{"formula": "Al", "case": "(110) film, about 7 Å thick, with In for the outermost Al", "xc": "r²SCAN", "work function φ [eV]": 3.97}
{"formula": "tetragonal TaVC2", "sg": "P4/mmm", "case": "substitutional Zr on the Ta site, 1-in-8 replacement", "xc": "r²SCAN", "density of states within about 0.4 eV of the Fermi energy [states/eV per atom]": 0.474}
{"formula": "trigonal Al3AgNi", "sg": "P3m1", "xc": "GGA-PBEsol", "theoretical Eg [eV]": 0.00}
{"formula": "monoclinic niobium tetrachloride (NbCl4)", "sg": "C2/m", "xc": "PBE+D3(BJ)", "mean Cl NN distance [Å]": 2.396}
{"formula": "monoclinic PbGe2Si3C3Sn3", "sg": "Cm", "xc": "DFT-LDA", "formation energy from the elements [eV per atom]": 0.52}
{"formula": "monoclinic Ge2SiN4", "sg": "Pm", "case": "neutral Ge vacancy (site 1 of 4), 42 atoms/cell", "xc": "GGA-PBEsol", "theoretical largest eigenvalue gap in the neighborhood of the Fermi level [eV]": 2.066, "theoretical HOMO-LUMO energy gap ΔEHL [eV]": 0.041}
{"formula": "orthorhombic VTi2Zr2N5", "sg": "Imm2", "xc": "SevenNet-l3i5 (machine-learned potential)", "formation energy from the elements [eV per atom]": -1.53}
{"formula": "NbSSe", "sg": "P-6m2", "case": "As substituting for Se, 1 in 8", "xc": "DFT-LDA", "remark": "doubtful", "density of states within about 0.4 eV of the Fermi energy [states/eV per atom]": 0.741}
{"formula": "orthorhombic CuNa2P", "sg": "Cmcm", "case": "substitutional C on the P site, 1-in-8 replacement", "xc": "AM05", "remark": "doubtful: the moment doesn't fit the electron count, so bands are partly filled on this k-mesh", "net spin magnetic moment per cell [Bohr magnetons]": 0.889, "highest spin moment of any atom [Bohr magnetons]": 0.316}
{"formula": "orthorhombic ordered Sn0.25Ge0.125Si0.625", "sg": "Amm2", "case": "neutral Si on the Ge site, 32-atom cell, chemical potentials of the pure elements", "xc": "r²SCAN", "formation energy [eV]": 0.04}
{"formula": "AlTaO4", "sg": "P2/c", "case": "(001) surface, 7.3 Å film", "xc": "CHGNet 0.3.0 (machine-learned potential)", "γ_surf [J/m^2]": 1.12}
{"formula": "tetragonal Cu2AgCo", "sg": "P4/mmm", "xc": "PET-OMat-S (machine-learned potential)", "lowest ω_opt(Γ) (< 0 if imaginary) [cm⁻¹]": 92.08}
{"formula": "triclinic TaYBr5Cl3", "sg": "P1", "xc": "DFT-LDA", "remark": "doubtful: it includes the strain energy of another functional's geometry", "formation energy from the elements [eV per atom]": -1.67}
{"formula": "trigonal ZrSSe", "sg": "P3m1", "xc": "PET-OMat-S (machine-learned potential)", "remark": "doubtful: it includes the strain energy of another functional's geometry", "formation energy from the elements [eV per atom]": -1.45}
{"formula": "orthorhombic ordered PtGe0.5Si0.5", "sg": "Pmc2_1", "case": "(010) surface, film thickness 18.3 Å", "xc": "DFT-LDA", "work function φ [eV]": 4.92}
{"formula": "orthorhombic Cd4STe2Se", "sg": "Pmm2", "xc": "PBEsol+D3", "electron effective mass [m_e]": 0.05}
{"formula": "hexagonal lithium bismuthide (Li3Bi)", "sg": "P6_3/mmc", "case": "(0001) surface, film thickness 16.9 Å", "xc": "GGA-PBEsol", "VBM depth below vacuum [eV]": 3.01, "experiment": "Li3Bi (Fm-3m): ionisation energy = 3.6 eV (photoemissive threshold)"}
{"formula": "Cu3Au-type ZnPt3", "xc": "MACE-MPA-0 (machine-learned potential)", "formation energy from the elements [eV per atom]": -0.33}
{"formula": "monoclinic Al2GeSiO7", "sg": "Cm", "xc": "GGA-PBEsol", "volume [Å³/atom]": 10.5}
{"formula": "alpha-Ga2O3", "sg": "R-3c", "xc": "DFT-LDA", "formation energy from the elements [eV per atom]": -2.25, "experiment": "Ga2O3 (C2/m): formation enthalpy = -1089 kJ/mol (298.15 K)"}
{"formula": "rhombohedral BiSnSbTe4", "sg": "R3m", "case": "nanosheet, 1-layer-thick film", "xc": "DFT-LDA", "theoretical Eg [eV]": 0.64}
{"formula": "tetragonal ordered Hf0.75Zr0.25O2", "sg": "P-42m", "xc": "SCAN", "theoretical largest eigenvalue gap in the neighborhood of the Fermi level [eV]": 4.945, "theoretical HOMO-LUMO energy gap ΔEHL [eV]": 4.945}
{"formula": "trigonal GaAuMg", "sg": "P31m", "case": "substitutional Ag on the Au site (next to 6 Ga and 3 Mg), 1-in-9 replacement", "xc": "MS2", "remark": "doubtful: it includes the strain energy of another functional's geometry", "ΔE_sub [eV]": 0.76}
{"formula": "3R-niobium disulfide", "case": "nanosheet, 3 layers thick", "xc": "PBE+D3(BJ)", "cleavage energy Ecl [J/m^2]": 0.58}
{"formula": "NbAs2", "sg": "C2/m", "case": "(100) surface, 12.3 Å film", "xc": "GGA-PBE", "work function φ [eV]": 4.64}
{"formula": "MnP-type palladium monogermanide", "sg": "Pnma", "case": "(010) surface, film thickness 7.1 Å", "xc": "GGA-PBEsol", "γ_surf [J/m^2]": 1.36}
{"formula": "trigonal AlInPAs", "sg": "P3m1", "xc": "GGA-PBE", "unit-cell parameter a [Å]": 4.108, "length of lattice vector c [Å]": 6.792}
{"formula": "hexagonal ordered Ta0.25Nb0.75N", "sg": "P-6m2", "case": "neutral N vacancy (next to 6 Nb), 32-atom cell, chemical potentials of the pure elements", "xc": "PET-OMAD-S (machine-learned potential)", "formation energy [eV]": 2.32}
{"formula": "cubic NiSiAs", "sg": "F-43m", "xc": "r²SCAN", "density of states within about 0.2 eV of the Fermi energy [states/eV per atom]": 0.516, "average vF [10⁵ m/s]": 6.292}
{"formula": "orthorhombic antimony triselenide (Sb2Se3)", "sg": "Pnma", "xc": "PBE+D3(BJ)", "formation energy from the elements [eV per atom]": -0.27, "experiment": "formation enthalpy = -127.6 kJ/mol, or -0.2645 eV/atom (orthorhombic, 298 K)"}
{"formula": "InAlAs2", "sg": "P3m1", "xc": "MS2", "remark": "doubtful: it includes the strain energy of another functional's geometry", "formation energy from the elements [eV per atom]": -0.38}
{"formula": "HfSnO4", "sg": "Cmmm", "case": "neutral Hf vacancy, 24-atom cell, from the pure elements", "xc": "DFT-LDA", "formation energy [eV]": 18.31}